First-principles data

hybrid DFT (HSE06) run on O vacancy with 2 added H atoms near the amorphous ZrO2/amorphous Al2O3 interface, 0.1 Å into the a-Al2O3 from interface 1 (remark: one site in one model) finished: net spin polarization N↑ − N↓ in charge state -1 = 1 μB, largest atomic Hirshfeld spin population, on Zr, charge state -1 = 0.47 μB
hybrid DFT (HSE06) run on interstitial O atom near the interface of a SiO2 layer on Si(110), 1.2 Å on the Si side of interface 2, coordinated by 2 Si at charge 0 and by 2 Si at charge -2 (remark: one site in one model) finished: net spin polarization N↑ − N↓ in charge state 0 = 0.00 μB, d_min of the O atom (bond to Si, q = 0) = 1.608 Å, atomic charge of O in the intrinsic atomic orbital basis, charge state 0 = -0.90 e
hybrid DFT (HSE06) run on C on O's site with added F near the interface of amorphous SiO2 on amorphous InGaZnO4, 5.4 Å into the amorphous InGaZnO4 from interface 1 (remark: one site in one model) finished: net spin polarization N↑ − N↓ in charge state +5 = 0.00 μB
hybrid DFT (HSE06) run on H_i near the Al2O3/In0.5Ga0.5As(110) interface, 0.3 Å into the amorphous Al2O3 from interface 2, the lower (110) face of In0.5Ga0.5As against Al2O3, bonded to 1 As at charge +1, bonded to 1 As at charge -1 (remark: one site in one model) finished: net spin polarization N↑ − N↓ in charge state +1 = 0.00 μB, d_min of the H atom (bond to As, q = +1) = 1.512 Å, atomic charge of H in the intrinsic atomic orbital basis, charge state +1 = -0.01 e
hybrid DFT (HSE06) run on freestanding 2H-MoS2 (monolayer, 4% biaxial tensile strain) with one adsorbed F atom (remark: a carrier spreads over the cell; such sites, shapes and spins missed their lab check) finished: net magnetic moment from spin at q = 0 = 1 μB, shortest F–S bond length, charge state 0 = 1.59 Å, elevation of the fluorine atom above the sheet's outer plane of atoms with charge 0 = 1.35 Å, net Bader charge of F in the 0 charge state = -0.68 e
hybrid DFT (HSE06) run on (V_O + H) complex near the interface of Al-doped HfO2/SiO2 on Si(001), 0.5 Å into the amorphous SiO2 from interface 2, the first interface of SiO2 with HfO2 (remark: one site in one model) finished: net spin polarization N↑ − N↓ in charge state +1 = 0.00 μB, d_min of the H atom (bond to Si, q = +1) = 1.468 Å, atomic charge of H in the intrinsic atomic orbital basis, charge state +1 = -0.18 e
hybrid DFT (HSE06) run on P_O defect in a free-standing BiOCl monolayer (remark: such sites, shapes and spins missed their lab check) finished: net magnetic moment from spin at q = -2 = 1 μB, shortest P–Bi bond length, charge state -2 = 2.58 Å, net Bader charge of P in the -2 charge state = -0.75 e
hybrid DFT (HSE06) run on W on Hf's site near the interface of monoclinic HfO2(001) on amorphous SiO2, d = 1.1 Å from interface 2 into the monoclinic HfO2 layer, site with 7 O nearest neighbours (remark: one site in one model) finished: net spin polarization N↑ − N↓ in charge state -2 = 2 μB, d_min of the W atom (bond to O, q = -2) = 1.871 Å, atomic charge of W in the intrinsic atomic orbital basis, charge state -2 = 1.38 e, largest atomic Hirshfeld spin population, on W, charge state -2 = 1.50 μB
HSE06+D3(BJ) run on interstitial H near the interface of amorphous HfO2 on monolayer WSe2, 0.4 Å into the monolayer WSe2 from interface 2, bonded to 1 O at charge +1, bonded to 2 Hf at charge -1 (remark: one site in one model) finished: net spin polarization N↑ − N↓ in charge state 0 = 1 μB, d_min of the H atom (bond to Se, q = 0) = 1.554 Å, atomic charge of H in the intrinsic atomic orbital basis, charge state 0 = 0.05 e, largest atomic Hirshfeld spin population, on W, charge state 0 = 0.63 μB
hybrid DFT (HSE06) run on near-interface O vacancy complexed with 2 H atoms at Al2O3/Al0.25Ga0.75N(0001), a-Al2O3/Al0.25Ga0.75N(0001) Ga-face, interface 1, 0.8 Å into the a-Al2O3 (remark: one site in one model; the passivant doesn't stay bonded at the defect; its depth differs with its charge) finished: net spin polarization N↑ − N↓ in charge state +4 = 0.00 μB
hybrid DFT (HSE06) run on an O vacancy with added 2 H near the interface of amorphous La2O3 on amorphous SiO2, 1.8 Å into the amorphous La2O3 from interface 1 (remark: one site in one model) finished: net spin polarization N↑ − N↓ in charge state +1 = 1 μB, largest atomic Hirshfeld spin population, on La, charge state +1 = 0.21 μB
rev-vdW-DF2 on r²SCAN+rVV10 geometries run on one C atom on free-standing graphene with a divacancy rebuilt as three pentagons and three heptagons, position: landing site (remark: bonds of the sheet break open; the spin state depends on the k-mesh) finished: total magnetization = 0.82 μB
hybrid DFT (HSE06) run on interstitial C close to the interfaces between SiO2 and both polar basal faces of 4H-SiC (model 3), 0.9 Å into the amorphous SiO2 from interface 1, the Si face, (0001), of 4H-SiC against SiO2, bonded to 1 C + 1 H at charge +2, bonded to 1 C + 1 H + 1 Si at charge -2 (remark: one site in one model; the defect moves or rebonds away from this site) finished: net spin polarization N↑ − N↓ in charge state -2 = 0.00 μB, d_min of the C atom (bond to H, q = -2) = 1.075 Å, atomic charge of C in the intrinsic atomic orbital basis, charge state -2 = -0.68 e
HSE06+D3(BJ) run on O vacancy with added 2 H near the interface of amorphous Al2O3 on SnO(001), d_int = 2.7 Å (in SnO, from interface #1) (remark: one site in one model; the passivant doesn't stay bonded at the defect) finished: net spin polarization N↑ − N↓ in charge state +4 = 0.00 μB
HSE06+D3(BJ) run on S on O's site near the interface of amorphous HfO2 on monolayer MoS2, 1.2 Å into the amorphous HfO2 from interface 1, at a site bonded to 3 Hf (remark: one site in one model) finished: net spin polarization N↑ − N↓ in charge state +6 = 0.00 μB, d_min of the S atom (bond to O, q = +6) = 1.475 Å, atomic charge of S in the intrinsic atomic orbital basis, charge state +6 = 1.45 e
hybrid DFT (HSE06) run on normal Si-Si bond near the SiO2/Si0.75Ge0.25(001) interface (relaxed Si0.75Ge0.25), depth in Si0.75Ge0.25 = 1.3 Å relative to interface 2, first-shell neighbours 2×O, 2×Si (remark: one site in one model) finished: net spin polarization N↑ − N↓ in charge state 0 = 0.00 μB, shortest distance across the site, Si-Si (charge state 0) = 2.32 Å